Calculated properties

Calculations on the reaction Si-H + NH3 → Si-NH2 + H2 of one molecule with one Si-H bond in a-Si:H with C_H = 10 at.% (simulation cell: H$_{12}$Si$_{108}$) (one 1.5 Å site chosen for a low transition-state energy, attacked Si having nearest neighbours H (1.50 Å) and Si (2.35, 2.36, 2.38 Å), leaving H having 1 Si) with r2SCAN+rVV10 (remark: this method missed its lab check on reaction energies; a learned potential made the glass; some cells of the glass have a lower form) yield an overall reaction energy from the separated molecule and glass to the reacted glass and gaseous by-product (negative if exothermic) of -0.41 eV.
With rev-vdW-DF2, we obtain for hydrogen abstraction from CH$_3$OH* by acac*, yielding CH$_3$O* and Hacac*, on Ir(100) (Hacac: acetylacetone (enol), acac: acetylacetonate) (remark: not checked against measurements) a ΔE$_r$ (each adsorbed species calculated separately) of -0.35 eV.
With RPBE//r2SCAN+rVV10, we obtain for the etch step (*Si)Si(OH)3 + H2O(g) + H2O(g) → *SiH + H2O(g) + Si(OH)4(g) (H2O breaking the last Si-Si back bond, with a second H2O as the proton's relay; once the site has reacted with 2 H2O) on Si(110):H (1 H per top Si) (computational cell spanning 1.25 nm² in the surface plane) (remark: not checked against measurements; may include the relief of strain in an etched pit) a reaction energy from separated reactants to separated products of -3.36 eV, a final-state energy relative to the separated reactants (products still adsorbed) of -3.27 eV and an E$_{des}$ (both gaseous products together) of -0.10 eV.
Calculations on H$_2$O(ads) → OH(ads) + H(ads) on Mo(321) at a F precoverage of 10.8 nm⁻² (1.11 nm² of surface per periodic cell) with optB88-vdW//rev-vdW-DF2 (remark: not checked against measurements) yield a ΔE$_r$ (each adsorbed species calculated separately) of -0.76 eV.
Calculations on the reaction PH2* + H* → PH* + H2(g) (elimination from an adsorbed fragment; the group's H leaves with the other site's H) at the two atoms of one dimer (Ge-PH2 and Ge-H) on otherwise H-terminated Ge(001)-(2×1) (cell cross-section 2.56 nm² parallel to the surface) with HSE06-D3(BJ)//r2SCAN+rVV10 (remark: not checked against measurements; the path's product lies well above the lowest) yield a ΔE$_{rxn}$ (separated products) of 2.13 eV, a reaction energy to the adsorbed products, before desorption of 2.07 eV and an energy cost of desorbing the gaseous product from the surface of 0.05 eV.
Calculations on the etch step F2(g) → 2 F (each on 2 Zn) (F2 breaking its F-F bond) on bare WZ ZnO (10-10) surface (computational cell spanning 1.34 nm² in the surface plane) with HSE06-D3(BJ)//r2SCAN+rVV10 (remark: not checked against measurements; its electronic state is in doubt) yield an energy change on forming the product from the separated reactants of -2.22 eV.
With RPBE//r2SCAN+rVV10, we obtain for the reaction O-H* + SiBr4 → O-SiBr3* + HBr (first ligand exchange) on hydroxylated monoclinic HfO2(-111), with 2.3 terminal OH and 2.3 bridging OH per nm² (1.31 nm² cell) (remark: not checked against measurements; other bonds change too) a reaction energy from separated reactants to separated products of 0.22 eV and a ΔE for desorption of the volatile product of -0.98 eV.
With RPBE//r2SCAN+rVV10, we obtain for the ligand transfer O* + CCl4 → O-CCl3* + Cl*, which hands Cl to a top Ni atom (originally bonded to 5 O) on bare (100) facet of NiO (simulation cell with a 1.38 nm² cross-section parallel to the surface) (remark: not checked against measurements; other bonds change too) an energy of the product relative to the separated reactants of -0.96 eV.